Computed values

Within optB88-vdW//rev-vdW-DF2, Zr$_2$Zn (space group No. 139) (remark: not checked against measurements; has imaginary modes) is found to have a ΔG$_f$(200 °C), harmonic approximation of -0.183 eV atom⁻¹, a ΔG$_f$(300 °C), harmonic approximation of -0.183 eV atom⁻¹ and a ΔG$_f$(400 °C), harmonic approximation of -0.182 eV atom⁻¹. the reaction TiCpCl3* → TiCl3* + (Cp)* on Si-terminated TiSi(210) (axes b < c < a) was studied in RPBE//rev-vdW-DF2 (remark: DFT didn't follow the whole path), where its activation energy from the adsorbed reactant equals 0.88 eV and its transition-state energy relative to the gas-phase reactant equals 0.60 eV. Within r2SCAN+rVV10, an inhibitor layer of diethyl sulfide (bound by Et2S → C4H9S* + ½ H2) on bare (111) face of copper (1.48 nm² of surface per supercell) (remark: this method missed its lab check on layers' densities and losses; the full layer is unfavourable at 200 °C and 100 Pa) is found to have a ΔE per molecule added, θ = 2 → 2.7 nm⁻² of -0.17 eV and a ΔE per molecule added, θ = 2.7 → 3.4 nm⁻² of 0.41 eV. The 13 O atoms (those within 4 Å of the defect) at an O vacancy (charge +2; the missing O was bonded to 2 In and 1 Zn; nearest metals Zn at 2.0 Å, In at 2.3 Å, In at 2.6 Å, Ga at 3.2 Å and Zn at 3.3 Å) in a-In–Ga–Zn–O with cation ratio In:Ga:Zn = 3:1:2 was studied in r2SCAN (remark: not checked against measurements; a learned potential made the glass; without the cell's charged background, about 0.2 eV higher per unit of positive charge), where its site-averaged initial-state O 1s CLBE shift relative to the same sites without the defect equals 0.34 eV. Pt on Ni's site in NiSi (space group Pnma) (MnP type structure, 96-site supercell) was studied in r2SCAN, where its maximum principal value of the elastic dipole P$_{ij}$ equals 8.6 eV. Within r2SCAN, an O atom (bonded to 3 In; 3.98 Å from the defect) at interstitial H (charge -1; as H on metal; nearest metals Zn at 1.7 Å, Ga at 1.7 Å, Zn at 2.8 Å, Zn at 2.9 Å and Ga at 3.1 Å) in a-In–Ga–Zn–O with cation ratio In:Ga:Zn = 5:1:3 (remark: such values missed their lab check; a learned potential made the glass; usually not the lowest form at this charge; includes a lasting rearrangement of the glass) is found to have a ¹⁷O C_Q of -4.16 MHz and an electric-field-gradient (EFG) asymmetry η of 0.82. Within harmonic transition-state theory on optB88-vdW//rev-vdW-DF2, the reaction C6H6* → cyclo[CCHCHCHCHCH]* + H* on Si-terminated tetragonal MoSi2(112) (remark: the same calculation in rev-vdW-DF2 missed its lab check on barriers) is found to have a log10 of the forward rate constant in s⁻¹ at 200 °C of 1.9, a log10 of the forward rate constant in s⁻¹ at 300 °C of 4.2, a log10 of the forward rate constant in s⁻¹ at 400 °C of 5.7, a log10 of the reverse rate constant in s⁻¹ at 300 °C, per site at unit coverages of -1.4 and a log10 of the reactive uptake coefficient per gas-surface collision at T = 300 °C of -5.7. Within optB86b-vdW on r2SCAN geometries, vacancy-assisted Ta migration in NiAl (nickel monoaluminide) (space group No. 221) (Al-site species + V_Al pair, chemical-potential range cut off by elemental precipitation or spontaneous vacancies, stability against other compounds not imposed) (remark: the same calculation in r2SCAN missed its lab check; an upper bound; diffusion in real samples may be far faster) is found to have a diffusion activation energy at the equilibrium vacancy concentration under Ni-rich conditions of 2.46 eV and a diffusion activation energy at the equilibrium vacancy concentration under Al-rich conditions of 3.52 eV. A complex of a Mg substitutional on Al and H in an interstitial position in sapphire (aluminium oxide) (C1-symmetric defect with net charge +2) was studied in r2SCAN, where its H–O bond length at the defect equals 0.996 Å, its H...O separation between the hydrogen of the defect and the closest acceptor it points towards equals 1.692 Å and its total magnetic moment (spin contribution) equals 2 Bohr magnetons. Within rev-vdW-DF2 on r2SCAN+rVV10 geometries, one H2O molecule in B- and P-doped silica glass with B:P:Si = 3:2:14 (simulated as Si$_{28}$B$_6$P$_4$O$_{75}$) (remark: not checked against measurements; the glass is a bond-switching model) is found to have an insertion energy at the most favorable site (from the gas phase, negative when bound, median across 5 cells) of -0.56 eV. an isolated pair of neutral Be and Sr atoms (lowest electronic state found, spin-unrestricted) was studied in scalar-relativistic r2SCAN, where its expectation value of S² at a separation of 1.4 Å equals 2.21, its expectation value of S² at a separation of 1.5 Å equals 2.28, its expectation value of S² at a separation of 1.6 Å equals 2.30, its expectation value of S² at a separation of 1.8 Å equals 2.23, its expectation value of S² at a separation of 2 Å equals 2.16 and its expectation value of S² at a separation of 2.2 Å equals 2.12. Within CCSD(T)//ωB97X-D3(BJ), the gas-phase ion-pair formation e⁻ + MoOF → MoO⁺ + F⁻ + e⁻ (remark: not checked against measurements; some of this molecule's thresholds have a large triples correction; a ground state's spin is unsure) is found to have a thermochemical onset at 0 K of 10.12 eV.